Computed values

C10H6O6 [C2/c] by r²SCAN+rVV10 (remark: doubtful) -> hole mass (harmonic mean over directions) 3.415 m_e
LiIn5S4Se4 [P-42m] by PBEsol (remark: doubtful) -> hole mass (harmonic mean over directions) 0.378 m_e
AgCrP2S6 (silver chromium thiophosphate) [P2/c], under uniaxial strain of -2.4% in the [001] direction by r²SCAN+rVV10 (remark: not the ground state) -> hole mass (harmonic mean over directions) 1.781 m_e, largest spin moment on one atom 3.004 μB, energy relative to the unstrained cell 3.946 meV/atom, uniaxial stress, positive in tension -2.619 GPa
AgBC4PN3 [R3m] by r²SCAN+D3(BJ) (remark: doubtful) -> hole mass (harmonic mean over directions) 2.267 m_e
TiSn2SSe5 [P3m1] by BEEF-vdW -> hole mass (harmonic mean over directions) 0.948 m_e
CaPb2O5 [C2/c] by HSE06 (remark: doubtful) -> hole mass (harmonic mean over directions) 1.480 m_e
Hf4Pd4TlInSb2 [I-4] by r2SCAN -> hole mass (harmonic mean over directions) 0.460 m_e
CdClI [P2_1/m], +3.6% [001] uniaxial strain, lateral dimensions fixed by LDA (remark: doubtful) -> hole mass (harmonic mean over directions) 0.726 m_e
SnPt2S3Se3 [P3m1] by r²SCAN+D3(BJ) -> hole mass (harmonic mean over directions) 1.205 m_e
C12H14N4O2 [P2_1/c], under 1.5 GPa by r²SCAN+D3(BJ) (remark: doubtful) -> hole mass (harmonic mean over directions) 6.166 m_e
Pb2CdHgSe4 [I-42m] by mTASK (remark: doubtful) -> hole mass (harmonic mean over directions) 0.810 m_e
InGa7Se5S3 [P3m1], under 3 GPa by GLLB-SC -> hole mass (harmonic mean over directions) 0.334 m_e
CO14 [R-3m] by r²SCAN-L (remark: doubtful) -> hole mass (harmonic mean over directions) 8.601 m_e
K3SbO4 [P-43n], ε_biax = -3% in the (001) plane by r2SCAN (remark: doubtful) -> hole mass (harmonic mean over directions) 4.869 m_e
RbYbS2 [P6_3/mmc] by PBEsol (remark: 4f levels left out) -> hole mass (harmonic mean over directions) 0.608 m_e, shear modulus (Hill average) 30.30 GPa, Young's modulus (Hill average) 75.33 GPa, elastic constant C11 91.59 GPa, elastic constant C12 29.98 GPa
CsScSSe [R3m] by r2SCAN -> hole mass (harmonic mean over directions) 0.493 m_e, shear modulus (Hill average) 28.48 GPa, Young's modulus (Hill average) 70.91 GPa, elastic constant C11 84.46 GPa, elastic constant C12 24.92 GPa
YGeTaO6 [P312], -3% biaxial strain in the (0001) plane by mBJ (remark: doubtful) -> hole mass (harmonic mean over directions) 2.479 m_e
half-Heusler HfPtPb by LDA -> hole mass (harmonic mean over directions) 0.288 m_e, shear modulus (Hill average) 60.96 GPa, Young's modulus (Hill average) 161.1 GPa, elastic constant C11 218.9 GPa, elastic constant C12 116.0 GPa
PbTaNO2 [P4mm] by PBEsol -> hole mass (harmonic mean over directions) 0.325 m_e
CaGeTe2 [Imma] by r2SCAN -> hole mass (harmonic mean over directions) 0.103 m_e, energy relative to the R-3m order -7.461 meV/atom
BaCaMg4As4 [Cmme] by r2SCAN (remark: doubtful) -> hole mass (harmonic mean over directions) 0.445 m_e
HfSn2SSe5 [P3m1] by rev-vdW-DF2 -> hole mass (harmonic mean over directions) 0.499 m_e
Ba2LaTaO6 [C2/m], under uniaxial strain of +0.5% in the [100] direction by PBEsol (remark: doubtful) -> hole mass (harmonic mean over directions) 1.466 m_e
AgZn2GaS4 [Ama2] by mBJ -> hole mass (harmonic mean over directions) 0.852 m_e
montroydite (mercury oxide), under uniaxial strain of -1.6% in the [010] direction by r²SCAN+D3(BJ) -> hole mass (harmonic mean over directions) 1.242 m_e, median energy of the optical transitions 5.697 eV, energy relative to the unstrained cell 0.835 meV/atom, uniaxial stress, positive in tension -0.832 GPa
K2NaLaF6 [I4/m], ε_biax = -1.5% in the (001) plane by r2SCAN (remark: doubtful) -> hole mass (harmonic mean over directions) 3.417 m_e
CuV2O6 (copper(II) metavanadate) [P-1], under uniaxial strain of -1% in the [001] direction by HISS (remark: doubtful) -> hole mass (harmonic mean over directions) 2.735 m_e
TiWO5 [Pmc2_1], +1.5% [100] uniaxial strain, lateral dimensions fixed by vdW-DF2 (remark: doubtful) -> hole mass (harmonic mean over directions) 4.891 m_e
C10H16N2O2 [P-1], under 1 GPa by vdW-DF2 (remark: doubtful) -> hole mass (harmonic mean over directions) 4.780 m_e
Al7P2As3Sb2 [Cm], cell parameters taken from Ga7P2As3Sb2 by PBEsol -> hole mass (harmonic mean over directions) 0.302 m_e
Al2B4PAs5 [Cm] by r2SCAN -> hole mass (harmonic mean over directions) 0.351 m_e
MoSe2 (molybdenum(IV) selenide) [P-6m2], under 4 GPa by SOGGA11 -> hole mass (harmonic mean over directions) 1.021 m_e; vs experiment: MoSe2 (phase not stated): hole mass 0.75 m_e (monolayer, spin-resolved, heavier of two spin-split valence bands)